elementary step *HBr → *Br + *H on the Al-terminated (110) surface of Al₃Ti / optB88-vdW//rev-vdW-DF2 (remark: the same calculation in rev-vdW-DF2 missed its lab check) / forward barrier Ea,fwd, referenced to the adsorbed reactant: 0.07 eV / ETS relative to the gas-phase reactant: -0.24 eV
reaction Al(CH3CH(CH2)CH3)2* + ScCp2Cl* → Al(CH3CH(CH2)CH3)2Cl* + ScCp2* on Al/Sc-terminated Al3Sc(111) / harmonic transition-state theory on RPBE//rev-vdW-DF2 / log10 k_fwd (s⁻¹ per site, unit coverages) at 200 °C: 2.2 / log10 k_fwd (s⁻¹ per site, unit coverages) at 300 °C: 4.0 / log10 k_fwd (s⁻¹ per site, unit coverages) at 400 °C: 5.3 / log10 of the site-normalized backward rate constant in s⁻¹ at unit coverages, 300 °C: 9.7
gaseous SiH2(CH2tBu), name: dihydrido(neopentyl)silicon / ωB97M-V//ωB97X-D3(BJ) (remark: not checked against measurements) / AEA: 1.32 eV
Mo (110), bare, reaction MoCl5 → MoCl4* + Cl* at a full inhibitor layer of butanoic acid (bound by nPrCOOH → C4H7O* + O* + ½ H2; 3.9 per nm²), less one molecule per cell,, supercell area 1.54 nm², p_gas = 10 Pa / transition-state theory on optB88-vdW//r²SCAN+rVV10 (remark: not checked against measurements; other bonds change too; with estimated vibrations) / common logarithm of the rate coefficient for the reverse process (per second) at 400 °C: 7.6 / log10 of the reaction probability at 400 °C: 0.0
4H-carborundum, vacancy-Ge pair (v_C–Ge_Si), 4H polytype, charge +1, spin 1/2, on the hexagonal site of Si and the quasi-cubic site of C, about Cs symmetry, nucleus: C with 3 Si at 1.87 to 1.88 Å and 1 Ge at 1.95 Å, 3.75 Å from the atom with the most spin, mean of 2 alike / HSE / ¹³C Fermi contact term a: 23.1 MHz / dipolar part of the ¹³C hyperfine interaction, (A∥ − A_iso)/2: 4.01 MHz / spin-up minus spin-down electron count in the atom's Voronoi cell: 0.042 electrons / l = 0 projected spin population in the atom's PAW sphere: 0.004 electrons / PAW-sphere p spin population of the atom: 0.021 electrons
polar Pca2₁ phase of ZrO₂ with 3.12 cat.% Ca and compensating vacancies on 1.56% of O sites, (001) thin film under +1% epitaxial strain, equal biaxial, one Zr₃₁CaO₆₃ SQS supercell, single-domain, Cartesian 1 along the longest lattice vector of the polar cell, 3 along +P with fluorite as the zero of polarization / r²SCAN (remark: not checked against measurements) / out-of-plane d33,f of a substrate-clamped film: -4.53 pm/V
C (Fd-3m), interstitial Cu at the coherent twin boundary on (111), charge +1 / r²SCAN / Bader charge of Cu at the lowest-energy site in the fault: 0.87 e / shortest interatomic distance from Cu at its lowest-energy position in the fault: 1.801 Å / QTAIM charge of Cu at a site remote from the fault: 0.81 e / shortest bond length of Cu in the bulk-like region away from the fault: 1.673 Å
amorphous Hf2Si2O5N2, reaction Hf-O + H2O → Hf-OH + H-O of one molecule with one Hf-O bond, at one 2.02 Å bond picked for a low transition state, with the attacked Hf bonded to 3 O and 2 N, and the leaving O to 3 Hf at angles of 122° and 133° to the bond / r²SCAN+rVV10 (remark: a learned potential made the glass; other bonds change too; the attacked bond doesn't fully break) / zero-point vibrational energy (ZPVE) correction to the saddle-point energy relative to the free molecule and the gas-free glass: 0.00 eV / zero-point energy correction to the reaction energy (relative to the free gas and the empty glass): 0.11 eV
a-GaZnO (Ga:Zn = 1:5), O atom (bonded to 1 Ga and 3 Zn; 3.56 Å from the defect) at an O vacancy (charge 0; the missing O was bonded to 4 Zn; nearest metals Zn at 1.6 Å, Zn at 1.7 Å, Zn at 1.7 Å, Zn at 1.9 Å and Zn at 3.7 Å) / HSE06 on r²SCAN geometries (remark: such values missed their lab check; a learned potential made the glass) / nuclear quadrupole coupling constant C_Q of ¹⁷O: -3.13 MHz
tetragonal ZrCuSi₂ (P4/nmm), r2SCAN-relaxed structure / LAK + Boltzmann transport with a constant relaxation time (remark: the same calculation in r2SCAN missed its lab check on Hall coefficients for a constant mean free path) / ordinary RH at 295 K (H ∥ a, low-field limit, negative if electron-like): 4.84 ×10⁻¹⁰ m³/C / weak-field ordinary Hall constant at 295 K for a c-axis field (positive if hole-like): 0.430 ×10⁻¹⁰ m³/C / low-field ordinary Hall constant at 295 K, averaged over field directions (positive if hole-like): 3.37 ×10⁻¹⁰ m³/C
amorphous 1:3:2 indium-gallium-zinc oxide, O atom (neighbours Ga at 1.80 Å (which has 4 O), Ga at 1.83 Å (4 O), Ga at 2.34 Å (5 O); 2.99 Å from the defect) at an O vacancy (charge +2; the missing O was bonded to 1 Ga and 2 Zn; nearest metals Zn at 2.4 Å, Zn at 2.6 Å, Ga at 2.8 Å, Ga at 3.4 Å and Ga at 3.4 Å), 1 eV smearing, energy calibration from the experimental ZnO peak position / LAK with a full core hole on r²SCAN geometries (remark: such values missed their lab check; a learned potential made the glass) / oxygen K-edge absorption peak energy (5th of 5 peaks): 546.7 eV
gaseous Nb(OEt), name: ethoxoniobium / PBE0-D3(BJ)//ωB97X-D3(BJ) (remark: the triplet is spin-contaminated, so the true gap may differ much) / triplet–quintet electronic energy gap, E(triplet) − E(quintet): 0.51 eV
wurtzite AlN with 4.17% Li and 4.17% Ta on the cation sublattice, zero pressure, one Al₄₄Li₂Ta₂N₄₈ SQS / DFT-LDA (remark: the same calculation in r2SCAN+rVV10 missed its lab check) / squared thickness-mode coupling factor k_t²: 11.2 %
reaction W(CH3C(CH2)(CH3)N)((CH3)3CN)(N(CH3)2)2* → W((CH3)3CN)(N(CH3)2)2* + CH3C(CH2)(CH3)N* on Si-terminated tetragonal WSi2(112) / harmonic transition-state theory on RPBE//rev-vdW-DF2 / log10(kf/s⁻¹) at 200 °C: -7.4 / log10(kf/s⁻¹) at 300 °C: -4.0 / log10(kf/s⁻¹) at 400 °C: -1.6 / log10 of the site-normalized backward rate constant in s⁻¹ at unit coverages, 300 °C: -17.2
MgF₂(110) surface, reaction Mg(PMe3)* + 2 F* → Mg vacancy + MgF2(PMe3)(g) at a top Mg atom (originally bonded to 5 F), lateral cell area of 1.58 nm² / r²SCAN+rVV10 (remark: not checked against measurements) / ΔE_des of the etch product: 6.50 eV
cubic Au (gold) (Fm3̄m), unsupported (100) film with a thickness of 0.41 nm, made, number of atomic layers N = 2 / PBEsol + non-self-consistent spin-orbit coupling on rescaled r²SCAN geometries / density of states at the Fermi level: 0.351 states/(eV atom)
Ru2Al3 (I4/mmm), r2SCAN structure / r²SCAN / product of bulk resistivity and electron mean free path for current along a, with constant mean free path: 13.7 ×10⁻¹⁶ Ω m² / ρ₀λ product along c (constant mean free path approximation): 31.7 ×10⁻¹⁶ Ω m² / ratio λ/⟨σ⟩ of mean free path to direction-averaged conductivity (constant λ): 16.9 ×10⁻¹⁶ Ω m²
H interstitial in an amorphous Ga-Zn mixed oxide (Ga:Zn = 1:2 by moles of metal), 156-atom supercell, sample 7 / r²SCAN (remark: a learned potential made the glass; the activation energy is too high, to judge by measurements) / macroscopic migration barrier, highest saddle on the easiest long-range path minus deepest-site energy, q = +1: 1.35 eV
a-InGaZnO₄ obtained at a quenching rate of 270 K ps⁻¹, O atom (of a hydroxyl; neighbours Ga at 1.92 Å (which has 5 O), Zn at 2.01 Å (4 O), In at 2.50 Å (5 O); H at 0.971 Å; 0.97 Å from the defect) at interstitial H (charge -1; as a hydroxyl; nearest metals Zn at 2.4 Å, Ga at 2.4 Å, Ga at 2.5 Å, In at 2.7 Å and Zn at 2.7 Å) / LAK ΔSCF on r²SCAN geometries (remark: a learned potential made the glass; the structure isn't a minimum in HSE06; it may ionize in a larger cell; metals trap two of the electrons, and in HSE06 such forms are almost never as stable as charge +1; without the cell's charged background, about 0.2 eV higher per unit of positive charge) / O 1s chemical shift in binding energy, referenced to the average of all O sites in the defect-free film: 1.63 eV
free pair of neutral fluorine and magnesium atoms, lowest electronic state found, relative to the separated-atom limit / scalar-relativistic LDA (remark: not checked against measurements; the basis may hold a barely bound electron too tightly) / interaction energy at a separation of 0.125 Å: 5758.0 eV
α-quartz silicon(IV) oxide, Nb atom occupying a Si lattice site (Nb_Si), charge -1, spin 1, about C2 symmetry, nucleus: Si with 4 O at 1.58 to 1.63 Å, 3.2 Å from the atom with the most spin, mean of 2 alike / DD-PBE0 on HSE06 geometries / spin-up minus spin-down electron count in the atom's Voronoi cell: 0.006 electrons
In-doped stepped Rh(211) (one dopant atom on the Rh site 2.2 Å below the surface) / rev-vdW-DF2 (remark: this method missed its lab check on pure metals) / reaction energy of In-for-Rh substitution by InH₃ gas, with 3/2 H₂(g) and solid Rh as by-products: -2.51 eV / solute segregation energy (zero at the corresponding site 4.5 Å deep, negative where this site is more stable): -0.37 eV
gas-phase reaction SnH3(OiPr) → SnH2(OiPr) + H / CCSD(T)//PBE0-D3(BJ) / BDE at 298 K: 312.1 kJ/mol
zinc-blende GaP (F-43m), Mo on Ga's site, charge +1, 2 unpaired electrons / r²SCAN / direction-independent on-site spring constant k of molybdenum: 16.7 eV/Å²